Simulation summary

- Eu4Cl7F in #31: r2SCAN+rVV10 total magnetic moment per atom 2.3 μ_B/atom